Simulation summary

[DD-PBE0 on HSE06 geometries] h-BN (P63/mmc), O on N's site next to Si on B's site, at the measured lattice, charge -1, spin 1/2, about C1 symmetry, nucleus: B with 3 N at 1.43 to 1.46 Å, 2.98 Å from the atom with the most spin (remark: this charge is never the stable one): isotropic component of the boron-11 hyperfine interaction = 0.91 MHz, axial part b of the boron-11 hyperfine tensor (where A∥ = a + 2b) = 2.05 MHz, ¹¹B nuclear quadrupole coupling eQV_zz/h = 3.64 MHz, site spin magnetisation (Voronoi-cell integration) = 0.048 electrons